First-principles data

further H atom added to Rh(211) with an existing H coverage of 11.2 atoms nm⁻², 1.78 nm² surface supercell / rev-vdW-DF2 / nearest-neighbour H_ads–Rh_surf distance 1.72 Å
monoclinic HfO2(-111), OH-terminated with 2.3 terminal and 2.3 bridging groups per nm², where Br substitutes for OH at 0.8 per nm², recoil ejection of Br from the surface, momentum imparted along the outward normal to the topmost atom, Br, held to the surface by 3 Br-Hf bonds, 1.31 nm² surface cell at 0 K / r2SCAN meta-GGA / ⟨d(Br-Hf)⟩ to the surface before the kick 3.27 Å / initial Bader charge of the Br recoil atom -0.72 e / average Bader charge on the bonded Hf neighbours prior to recoil 2.62 e
monoclinic ZrO2, vacancy–Nb complex (VO–NbZr), charge +2, spin 1/2, on the O site with 3 Zr at a mean 2.09 Å, about C1 symmetry, nucleus: O with 2 Zr at 2.04 to 2.15 Å and 1 Nb at 2.10 Å, 2.1 Å from the atom with the most spin / r2SCAN on HSE06 geometries (remark: in a test radical the isotropic part was over 25% off the all-electron value) / ¹⁷O isotropic hyperfine coupling constant -0.13 MHz / anisotropic part b of the ¹⁷O hyperfine interaction (A∥ = a_iso + 2b) -3.71 MHz
rock-salt MgO with 1 Al for Mg and 1 Li for Mg in 16 formula units, lowest arrangement found, stress-free, space group I4/mmm / r2SCAN+rVV10 (remark: not checked against measurements) / ECN of Li 5.8 / maximum deviation of lithium from its ideal crystallographic position 0.00 Å / average length of the bonds to aluminum 1.950 Å / shortest Al bond length 1.907 Å / ECN of Al 5.9 / maximum deviation of aluminum from its ideal crystallographic position 0.00 Å
intermediate in the aqueous oxidation of the Si-C bond of SiF3-CH2SiH3 (a cluster model of SiC or SiCO) by H2SO5, 3 further explicit waters, etchant at 1 mol/L, its parts already together, multistep oxidation; at this point: adduct / B3LYP-D4/C-PCM / Si–C distance to the leaving group 1.850 Å / length of the new Si-O bond 1.910 Å / angle between the newly formed bond and the leaving-group bond 93 deg
O vacancy with 2 N in place of 2 O beside it near the interface of orthorhombic Hf0.5Zr0.5O2(100) on amorphous Al2O3, 0.0 Å into the a-Al2O3 from interface 1 / HSE06 hybrid DFT (remark: one site in one model; a metastable level; the defect moves or rebonds away from this site; includes a wider rearrangement of the stack; this method missed its lab check) / CTL (+1/0) relative to the o-Hf0.5Zr0.5O2 VBM 2.74 eV
ZrN (100) surface, bare before adsorption, with 19.1 × 10¹⁴ F atoms/cm² adsorbed, removal of one surface atom as ZrF4(g), surface unit cell of 0.84 nm² / r2SCAN+rVV10 (remark: not checked against measurements; a rebuilt layer, which a real surface needn't reach; an upper bound; the slab may be too thin) / E_rem, lowest value among the sites found, any ligands sourced from the surface 3.10 eV
Ta(110) surface, no adsorbates or surface termination groups, reaction SiH3* → SiH2* + H* (further dissociation; following SiH4 → SiH3* + H*; the grafted Si is bonded to three Ta of the surface), surface cell area 1.23 nm² / r2SCAN+rVV10 / Bader charge of the reacting Si atom at the transition state 1.05 e / Bader charge of the reacting H atom at the transition state -0.66 e
amorphous GeO2 network, reaction Ge-O + HCl → Ge-Cl + H-O of one molecule with one Ge-O bond, at the saddle point for breaking a typical 1.74 Å bond between the Ge under attack (4 O neighbors) and the leaving O (2 Ge neighbors, bond angle 127°) / r2SCAN+rVV10 (remark: a learned potential made the glass; other bonds change too; the attacked bond doesn't fully break; a higher saddle may lie on the way) / net charge on the attacked Ge by Bader partitioning 2.42 e / net Bader charge on the departing O -1.26 e / Bader charge on the Cl atom of the molecule -0.62 e / atoms-in-molecules (AIM) net charge of the transferred hydrogen 0.69 e
fluorine-passivated Si(100)-2×1 surface with a single F on every dimer atom, surface Si atom (bonded to 3 Si, and to N of the adsorbate; 1.4 Å below the adsorbate-free surface's top heavy atom) beside reacted ZrCp(NMe2)3 (split into C9H17FN2Zr (with F from the slab, on F) and C2H6N (on Si)), adsorbate coverage of 0.85 per nm² / r2SCAN on r2SCAN+rVV10 geometries (remark: other products may be lower; less sure, as electrons probably drifted into a level that the hole pulls down) / final-state partial charge on Si from Bader analysis, including the charge of the core hole -0.20 e
AlN(0001) with three F for every four top Al atoms and adsorbed CO, 1.00 intact molecules per nm² / HSE06-D3//r2SCAN+rVV10 (remark: not checked against measurements; the slab has an unscreened polarization field; a bond of the surface opens) / ΔE_ads (negative means binding) -1.12 eV
oxidation by aqueous ClO⁻ of the Ge–Ge bond in germanium modeled as a GeH2(OH)–GeH3 cluster, 3 more waters included explicitly, 1 mol dm⁻³ etchant, oxidation proceeds stepwise / ωB97M-V/C-PCM//B3LYP-D4 (remark: this method missed its lab check; the change with temperature is unreliable; only the oxidant's O transfer was searched, and its Cl transfer may be much faster; ωB97M-V's barriers for Ge and SiGe are far above those from measured etch rates) / log₁₀(k_TST/s⁻¹) per bond (80 °C, [etchant] = 1 M) -1.1
OH/H-terminated GaN(10-10) (OH on every top Ga, H on every top N) with 4.1 OH nm⁻² exchanged for Cl, reaction OH(surface) + 1/2 Cl2(g) → Cl(surface) + 1/2 O2(g) + 1/2 H2(g), surface unit cell of 0.99 nm² / HSE06//r2SCAN+rVV10 (remark: not checked against measurements) / average ΔE of reaction over the coverage range from zero to the present coverage 1.16 eV
Si dangling bond back-bonded to three O atoms near the Si(001)/SiO2 interface, model 3, 3.6 Å into the amorphous SiO2 from interface 2, total charge 0, reaction: Si-H + NH3 → Si-NH2 + H2 / HSE06 + transition-state theory with a kT/h prefactor (remark: one path at one site in one model; an end point may not be fully relaxed; the products have a lower arrangement; not checked against measurements) / log10 of the backward rate constant in s⁻¹, including ZPE correction, at 125 °C -8.0 / log10 of the backward rate constant in s⁻¹, including ZPE correction, at 400 °C 0.8
zincblende GaP, H–vacancy complex (H(i)–V(P)), charge -1, spin 1/2, about Cs symmetry, nucleus: P with 4 Ga at 2.35 to 2.39 Å, 2.39 Å from the atom with the most spin, mean of 2 alike / HSE06 hybrid DFT (remark: the isotropic part lacks core polarization) / ³¹P HFC A_xx (principal value of smallest magnitude) 87.4 MHz / intermediate-magnitude principal value of the ³¹P hyperfine tensor 90.3 MHz / strongest principal phosphorus-31 hyperfine coupling 131 MHz
β-Si3N4 (P63/m, hexagonal), Si–Si complex (SiN–SiN), charge +1, spin 1/2, on the N site with 3 Si at a mean 1.73 Å and the N site with 3 Si at a mean 1.73 Å, about C3 symmetry, nucleus: Si with 4 Si at 2.20 to 2.43 Å, part of the defect, 2.43 Å from the atom with the most spin / HSE06 hybrid DFT (remark: this charge is never the stable one; the isotropic part lacks core polarization) / ²⁹Si HFC A_xx (principal value of smallest magnitude) -14.0 MHz / middle principal silicon-29 HFC value by magnitude -14.0 MHz / largest-magnitude principal component of A(²⁹Si) -142 MHz
N2_ads on iridium (100) / detailed balance with unit sticking on RPBE//rev-vdW-DF2 (remark: the same calculation in rev-vdW-DF2 missed its lab check on binding energies) / log₁₀ of the desorption rate coefficient in s⁻¹ at 200 °C 12.9 / log₁₀ of the desorption rate coefficient in s⁻¹ at 300 °C 13.2 / log₁₀ of the desorption rate coefficient in s⁻¹ at 400 °C 13.5
orthorhombic PdSi (Pnma, orthorhombic), free-standing [010] NW (diameter 0.87 nm), 14-atom Pd7Si7 repeat unit / r2SCAN meta-GGA (remark: not checked against measurements) / excess energy with respect to bulk at 0 K 0.747 eV atom⁻¹ / excess energy per unit nominal surface area at 0 K 1.77 J m⁻²
amorphous Al2O3 with 7.2 F per nm², etch step *AlF2 + HF(g) → *AlF2-F + H (on 1 O) (HF splitting its H-F bond), at a site with one Al that starts bonded to F at 1.65, F at 1.72, O at 1.79 and O at 1.82 Å, 1.11 nm² cell / RPBE//r2SCAN+rVV10 (remark: not checked against measurements; a higher saddle may lie on the way; a lower path may exist; one patch of a glass that a learned potential made; one site of one small amorphous model; the surface is metastable, as it has a lower form) / E_act (adsorbed reactants → TS) 1.07 eV / barrier height relative to the separated reactants 0.45 eV / reverse barrier 0.96 eV
amorphous SiO2 with 4.1 OH groups/nm², surface O atom (bonded to Si, and to Ru of the adsorbate; 1.1 Å below the adsorbate-free surface's top heavy atom; one of 2 alike) beside the adsorbed product of the step O-H* + O-Ru(EtCp)* → (O)2Ru* + EtCpH (earlier: Ru(EtCp)(dmpd) binds at O-H and loses dmpd as Hdmpd; dmpd = 2,4-dimethylpentadienyl), adsorbate coverage of 0.69 per nm² / r2SCAN+rVV10 (remark: one small patch, and a learned potential made the glass; the surface is metastable, as it has a lower form; the product may have lower forms) / d(O–Si) 1.60 Å / distance from surface O to the bonded Ru atom of the adsorbate 1.93 Å
zinc-blende GaAs (F-43m), S on As's site next to interstitial H, charge 0, C3v symmetry, local vibrational mode: the 3rd highest of 4, 2-fold degenerate / r2SCAN meta-GGA (remark: may lie within the host's longitudinal optical band) / harmonic vibrational frequency 297 cm^-1 / harmonic vibrational frequency (64-site supercell, single k-point) 301 cm^-1 / harmonic frequency with ³⁴S substituted for the defect's ³²S 294 cm^-1
Al diffusion along the coincidence interface of Cu(111) with two sheets of 2H-MoS2, 19:12 supercell match, relative rotation 6.6°, with the strain (-0.2% and -0.2%) applied to MoS2 / r2SCAN+rVV10 (remark: the same calculation in r2SCAN missed its lab check; an idealized interface) / energy of Al in the substitutional position above its ground-state configuration there 0.00 eV / relative energy of the substitutional Al–vacancy pair on Cu sites, referenced to the most stable Al state there 0.37 eV
perovskite SrTiO3 with 4 Ba for Sr in 8 formula units, one quasi-random cell, (110) film at 0% biaxial strain, space group Cc / r2SCAN+rVV10 (remark: not checked against measurements; for one orientation of the dopants) / normalised weight w_O at the valence band edge 0.99 / fraction of Ti character at the bottom of the conduction band 0.91 / fraction of O character at the bottom of the conduction band 0.07
diamond (C), substitutional Co dopant (CoC), charge -2, spin 3/2, about Td symmetry, nucleus: C with 4 C at 1.52 to 1.54 Å, 5.06 Å from the atom with the most spin, mean of 12 alike / r2SCAN on HSE06 geometries (remark: in a test radical the isotropic part was over 25% off the all-electron value) / carbon-13 contact hyperfine coupling 0.82 MHz / ¹³C anisotropic hyperfine parameter b (A∥ = a + 2b) 0.27 MHz